{"formula": "VMnAs2 (vanadium manganese arsenide)", "sg": "P-3m1", "xc": "r2SCAN", "Mn–As nearest-neighbor distance [Å]": 2.55, "V–As nearest-neighbor distance [Å]": 2.56}